First-principles data

crystal	space group	functional	remark	result	measured
VMn2Al	P4/mmm	GGA-PBE	doubtful	crystal density 6.328 g/cm^3; ⟨dNN⟩ 2.521 Å	-
delta′-niobium(III) nitride	P63/mmc	GGA-PBEsol	-	crystal density 8.360 g/cm^3; ⟨dNN⟩ 2.219 Å; unit-cell parameter a 2.906 Å; unit cell dimension c 5.808 Å; average Nb-site bond length (6 nearest neighbors) 2.219 Å	a = 2.97, c = 5.55 Å (δ'); NbN (δ, cubic, B1 (rock-salt), Fm-3m): density 8.47 g/cm³ (calculated from X-ray lattice constants)
Ge6SiO8	P63mc	GGA-PBE	-	crystal density 3.883 g/cm^3; ⟨dNN⟩ 1.845 Å; unit-cell parameter a 7.102 Å; unit cell dimension c 11.59 Å; average Ge-site bond length (2 nearest neighbors) 1.937 Å	-
tetragonal Mg2ZnSSe2	I-4m2	GGA-PBE	-	crystal density 3.433 g/cm^3; ⟨dNN⟩ 2.487 Å; unit-cell parameter a 4.108 Å; unit cell dimension c 17.42 Å; average Mg-site bond length (4 nearest neighbors) 2.528 Å	-